Si(100)-2×1 fully terminated by H–Si–Si–H dimers, reaction Si-H* + Zr(NEtMe)4 → Si-NEtMe* + ZrH(NEtMe)3 (ligand's swap with surface hydrogen), 1.18 nm² supercell; r2SCAN+rVV10 (remark: not checked against measurements); pre-reaction adsorption energy (negative = energetically favorable) -0.87 eV; reaction energy with reactants and products at infinite separation 0.43 eV; ΔE_rxn from separated reactants to products still adsorbed on the surface -0.52 eV; desorption energy E_des of the gaseous product 0.95 eV
silicon-rich hydrogenated amorphous silicon nitride (SiN:H) with 13% H (modelled as Si52N56H16), reaction Si-Si + H2 → Si-H + H-Si of one molecule with one Si-Si bond, at one 2.37 Å bond picked for a low product, with the attacked Si bonded to 3 N and 1 Si, and the leaving Si to 3 N and 1 Si at angles of 98°, 98° and 117° to the bond; rev-vdW-DF2 on r2SCAN+rVV10 geometries (remark: not checked against measurements; the glass is a bond-switching model); relative energy ΔE of the reactant complex (free gas + empty glass = 0) -0.06 eV
the reaction SiCl4* → SiCl3* + Cl* on Si-terminated tetragonal WSi2(112) precovered with 9.6 CO per nm², 1.24 nm² cell; harmonic transition-state theory on rev-vdW-DF2 (remark: this method missed its lab check on clean surfaces' barriers; the surface itself rearranges; the layer rearranges into a lower form than its reference; the layer has a lower arrangement that the search missed; the barrier may be too high, as the path starts above the reactants' lowest state; counts from the reactant's rearranged layer; the top may be too high, as its layer is in a higher form than the reactant's; the search may have missed a lower arrangement of the layer; may include a further rebuilding of the surface; the layer is metastable; the barrier may be too low, as DFT didn't follow the whole path; may be too fast, as any rise to the separated fragments isn't counted); log10 of the rate constant of the forward reaction in s⁻¹ at 200 °C -5.0; log10 of the rate constant of the forward reaction in s⁻¹ at 300 °C -1.9; log10 of the rate constant of the forward reaction in s⁻¹ at 400 °C 0.4
amorphous In-Ga-Zn oxide (In:Ga:Zn = 2:1:3), O atom (bonded to 1 Ga and 3 Zn; 2.79 Å from the defect) at interstitial H (charge -1; as H on metal; nearest metals Ga at 1.6 Å, In at 2.1 Å, In at 2.9 Å, Zn at 3.4 Å and Ga at 3.7 Å); HSE06 on r2SCAN geometries (remark: such values missed their lab check; a learned potential made the glass; usually not the lowest form at this charge; includes a lasting rearrangement of the glass); oxygen-17 quadrupolar coupling C_Q -2.70 MHz
amorphous phase of Sc2O3, one triplet O2 molecule, closest guest–host pair O···O at 2.02 Å, in one cell's bottleneck centred 1.96 Å from the nearest atom of the glass without the guest; r2SCAN+rVV10 (remark: a learned potential made the glass; bonds of the glass change; the search can miss sites where the gas takes an electron or reacts; for the intact gas, which may also react with the glass; the gas is partly an ion, which semilocal DFT favours; some of the gas's spin passes to the glass; a lower path may be missing); jump distance 0.9 angstrom; Δr_max of the glass atoms (initial to final state of the jump) 1.3 angstrom; Em of that single hop from its higher-energy site (coarser settings) 0.14 eV; single-jump Ea from the more stable side (coarser settings) 1.58 eV
(-111)-oriented monoclinic HfO2 after surface hydroxylation (2.3 × 10¹⁴ terminal and 2.3 × 10¹⁴ bridging OH groups/cm²), C atom (in a molecule with no bond to the surface; bonded to H, 2 C and Ru; one of 8 alike) of intact adsorbed Ru(EtCp)2, surface coverage 0.76 nm⁻²; r2SCAN ΔSCF on r2SCAN+rVV10 geometries (remark: its lab check passed, but had no case like this); C 1s BE (vs. E_vac of the adsorbate-free surface, one-point calibration to experiment) 289.54 eV
a 3-atom Bi cluster on 4H-SiC(0001), with one H on each top Si atom, lowest form found, unreacted with the surface; r2SCAN+rVV10 (remark: this method missed its lab check; rests on an intact structure that is metastable against reacting with the surface); average adatom–adatom binding energy per atom of the cluster, isolated-adatom reference (positive = attractive) 1.45 eV; detachment energy of one atom to an isolated adatom 2.16 eV
AlN(10-10) (clean surface), reaction N2H4(g) → N2H3* + H* (dissociative adsorption; N2H3 goes to the Al atom and H to the N atom) at two top atoms that face each other across a trough (bare Al and bare N), 1.23 nm² supercell; r2SCAN+rVV10 (remark: its k-points omit Γ, so the gap may be too wide); energy of the slab's highest occupied state with respect to vacuum prior to reaction -5.83 eV; E_LUMO of the slab vs. vacuum (before the step) -2.42 eV
gaseous SnF(dmamp), name: (1-dimethylamino-2-methyl-2-propoxo)fluorotin; G0W0@ωB97X-D3(BJ)//ωB97X-D3(BJ) (remark: not checked against measurements); EB of occupied level 14 (numbered from the HOMO, degenerate levels grouped) 15.3 eV; EB of occupied level 15 (numbered from the HOMO, degenerate levels grouped) 16.8 eV; EB of occupied level 16 (numbered from the HOMO, degenerate levels grouped) 17.4 eV; EB of occupied level 17 (numbered from the HOMO, degenerate levels grouped) 18.2 eV; EB of occupied level 18 (numbered from the HOMO, degenerate levels grouped) 20.5 eV; EB of occupied level 19 (numbered from the HOMO, degenerate levels grouped) 22.2 eV
hydroxylated α-Al2O3(0001) slab carrying 15.3 bridging OH groups per square nanometer of surface, C atom (in C4H10AlO4; bonded to 3 H and C; one of 2 alike) of the adsorbed product of the step O-AlMe(OiPr)* + O3 → O-AlMe(OCMe2-OOOH)* (earlier: AlMe2(OiPr) monomer binds at O-H and loses Me as CH4), surface coverage 0.73 nm⁻²; r2SCAN ΔSCF on r2SCAN+rVV10 geometries (remark: not checked against measurements; the product may have lower forms); C 1s binding energy minus that of C bonded to 3 H and one C in gaseous AlMe2(OiPr) -1.26 eV; initial-state part of the C 1s shift (relative to C bonded to 3 H and C in gaseous AlMe2(OiPr)) -0.46 eV; ΔEFS, final-state contribution to the C 1s BE shift relative to C bonded to 3 H and C in gaseous DMAI -0.80 eV
interstitial H near the interface of non-crystalline SiO2 on β-Ga2O3(010), z = 1.6 Å into a-SiO2 (z = 0 at interface 2), nearest bonded atoms 1 O at q = +1 and 1 Ga at q = -1; HSE (remark: one site in one model; one charge is only metastable; the H stays a proton, with its electrons on the stack's own atoms; this method missed its lab check; includes rebonding); vertical level above valence band of β-Ga2O3 (charge 0 to +1) 2.47 eV; relaxation energy after the vertical transition from charge 0 to +1 1.93 eV; ΔQ (+1/0) 6.0 amu^½ Å
MoSi2 (space group I4/mmm, tetragonal), interstitial Rh (Rh_{i}) diffusion; PBEsol on r2SCAN geometries (remark: not checked against measurements; may not be converged with the cell's size); formation energy of the highest transition state for Rh migration, referenced to bulk Rh 6.86 eV
zinc-blende SeZn, As_{Zn} defect, in the q = +1 charge state; GGA-PBEsol (remark: from a small supercell, whose images affect the defect strongly); As-Se bond length (4 nearest Se atoms) 2.59 angstrom; k_stretch(As–Se) for the 4 nearest Se atoms 3.6 eV/Å²
ordered Hf0.5Zr0.5O2 (space group Pc, monoclinic), V_{O}–Sr_{Hf}, polar orthorhombic phase, Hf and Zr in alternate (001) planes, charge +1, spin 1/2, on the O site with 2 Hf and 1 Zr at a mean 2.11 Å, about C1 symmetry, nucleus: O with 1 Hf at 2.11 Å, 2 Zr at 2.17 to 2.18 Å and 1 Sr at 2.72 Å, 2.67 Å from the atom with the most spin; r2SCAN on HSE06 geometries (remark: this charge is never the stable one); Voronoi spin population of the atom 0.023 electrons
periclase (MgO), Co_{Mg} defect, S = 1/2 center, net charge +2, point symmetry ~D3d; HSE; net unpaired spin on all cobalt atoms combined 1.19 electrons; net unpaired spin on all magnesium atoms combined 0.01 electrons; net unpaired spin on all oxygen atoms combined -0.20 electrons
Al(111) (clean surface), ordered monolayer of the carboxylic acid C7HF5O2 (R-COOH → RCOO* + ½ H2, R = pentafluorophenyl), 1-molecule cell, 2.9 molecules/nm²; r2SCAN+rVV10 on rev-vdW-DF2 geometries (remark: not checked against measurements); work function of the bare surface 4.14 eV
amorphous indium gallium zinc oxide with an atomic ratio of In:Ga:Zn = 2:1:2, 14 non-hydroxyl O atoms (those within 4 Å of the defect) at interstitial H (charge -1; as a hydroxyl; nearest metals Zn at 2.3 Å, Zn at 2.4 Å, In at 2.4 Å, Zn at 2.5 Å and Ga at 3.3 Å); r²SCAN (remark: not checked against measurements; a learned potential made the glass; it may ionize in a larger cell; metals trap two of the electrons, and in HSE06 such forms are almost never as stable as charge +1; without the cell's charged background, about 0.2 eV higher per unit of positive charge); initial-state ⟨EB(defect) − EB(no defect)⟩ for the O 1s level of the same atoms -0.08 eV
amorphous Ga-Zn-O with Ga:Zn = 1:2, Zn atom (neighbours O at 1.89, 1.95 and 2.09 Å; H at 1.61 Å; nearest metal Zn at 2.89 Å; 1.61 Å from the defect) at interstitial H (charge -1; as H on metal; nearest metals Zn at 1.6 Å, Zn at 1.6 Å, Ga at 3.0 Å, Zn at 3.5 Å and Zn at 3.6 Å); LAK on r2SCAN geometries (remark: such values missed their lab check; a learned potential made the glass; usually not the lowest form at this charge; includes a lasting rearrangement of the glass); QCC C_Q for Zn-67 23.4 MHz; asymmetry parameter η of the electric field gradient tensor 0.51
N_O with added F near the a-SiO2/a-InGaZnO4 interface, 1.3 Å into the a-InGaZnO4 from interface 1; HISS (remark: one site in one model; a metastable level in HSE06; the glass itself may hold the carrier; includes a wider rearrangement of the stack; an unsure charge correction; its depth differs with its charge; the same calculation in HSE06 missed its lab check); thermodynamic transition level ε(+5/+4) relative to the valence band maximum of amorphous InGaZnO4 0.58 eV; thermodynamic transition level ε(+4/+3) relative to the valence band maximum of amorphous InGaZnO4 2.74 eV; thermodynamic transition level ε(+2/+1) relative to the valence band maximum of amorphous InGaZnO4 3.05 eV
amorphous indium gallium zinc oxide with an atomic ratio of In:Ga:Zn = 5:1:3, Zn atom (bonded to 4 O at 1.92 to 2.04 Å) (the 2nd highest in coupling of 3 such), defect-free, melt-quenched sample 5; r2SCAN with semicore states (remark: such values missed their lab check; a learned potential made the glass); QCC C_Q for Zn-67 18.9 MHz
amorphous indium gallium zinc oxide with an atomic ratio of In:Ga:Zn = 1:2:1, hydroxyl's O at interstitial H (charge +1); r2SCAN with a full core hole (remark: such values missed their lab check; a learned potential made the glass; some sites include a lasting rearrangement of the glass); shift in the O K-edge absorption threshold from that of the same atom with no defect, average of the 3 sites with bonds to 2 indium and 1 zinc atoms 1.95 eV; shift in the O K-edge absorption threshold from that of the same atom with no defect, average of the 5 sites with bonds to 1 indium and 1 gallium atoms 1.97 eV; averaged shift in the absorption threshold energy of the O K edge relative to the same atom without the defect, 3 sites bonded to 1 In, 1 Ga and 1 Zn 1.85 eV; O K-edge absorption centroid shift relative to the same atom without the defect, averaged over 32 sites 0.89 eV; defect-induced shift of the O K-edge XAS centroid for the same atom (lowest of 32 sites) 0.42 eV; O K-edge absorption centroid shift relative to the same atom without the defect, maximum over 32 sites 1.59 eV
dissociation of adsorbed SiHCl3 into adsorbed SiHCl2 and Cl on CO-precovered Ni/Si-terminated NiSi(111) (8.6 CO/nm²), surface cell area 1.16 nm²; harmonic transition-state theory on RPBE//rev-vdW-DF2 (remark: the surface itself rearranges; the layer rearranges into a higher form than its reference, and a lower one may exist; the barrier may be too high, as the path starts above the reactants' lowest state; further bonds break past the saddle); log10 of the site-normalized backward rate constant in s⁻¹ at unit coverages, 300 °C -7.6
zinc-blende GaP (space group F-43m, cubic), S_{P}–N_{P}, charge 0, spin 1/2, about Cs symmetry, nucleus: Ga with 1 N at 2.03 Å and 3 P at 2.39 to 2.42 Å, 3.28 Å from the atom with the most spin, mean of 2 alike; HSE (remark: this charge is never the stable one; rough, as it's sensitive to the k-mesh; the isotropic part lacks core polarization); ⁶⁹Ga principal hyperfine coupling constant (smallest in magnitude) 104 MHz; ⁶⁹Ga A-tensor eigenvalue of intermediate magnitude 106 MHz; ⁶⁹Ga principal hyperfine coupling constant (largest in magnitude) 118 MHz
SiO2 (amorphous, OH coverage 4.1 nm⁻²), reaction O-H* + O-Al(OMe)2* → (O)2Al(OMe)* + MeOH (later ligand exchange; following O-H* + Al(OMe)3 → O-Al(OMe)2* + MeOH; the grafted Al is bonded to one O and one OH of the surface), 1.45 nm² supercell; rev-vdW-DF2//r2SCAN+rVV10 (remark: r2SCAN+rVV10 missed its lab check on barriers; one patch of a glass that a learned potential made); activation energy 0.08 eV; E(TS) − E(adsorbed products) 0.19 eV; overall barrier for reaction and desorption, taken as the largest uphill energy difference from any earlier to any later state 1.64 eV